| Compound | Symmetry | System | Theory | Remark | Result |
|---|---|---|---|---|---|
| TlGaSSe | C2/m | +3% uniaxial deformation along [100] | r²SCAN+rVV10 | - | wavenumber of the lowest-lying optical phonon at the Brillouin zone centre (negative if imaginary) 35.52 cm^-1 |
| PdPtAuCu2 | Cm | - | HSE06 | - | mean atomic volume 14 Å^3/atom |
| Ti8Fe2ZnCd | I4/mmm | uniaxially strained by +1.5% along [001], zero transverse strain | optB88-vdW | - | DOS near EF (about ±0.4 eV) 0.826 states/eV per atom |
| Ge2Si | I41/amd | (110) plane strained biaxially by +1% | Tersoff (force field) | - | mean atomic volume 22 Å^3/atom |
| MnRu3Ga2 | P-3m1 | - | LDA | - | DOS near EF (about ±0.2 eV) 0.590 states/eV per atom; near-EF spin polarization 14.43 %; maximum spin magnetic moment on a single atom 2.416 μ_B |
| LuWO4 | P2/c | pressurized to 20 GPa | r2SCAN | without LO-TO splitting | highest Γ-point phonon frequency 906 cm^-1 |
| La3LuCo4Si4 | I4mm | - | HSE06 | - | heat of formation -0.6 eV/atom |
| Ru3ZnSi2 | P4/mmm | - | PBEsol | - | heat of formation -0.5 eV/atom |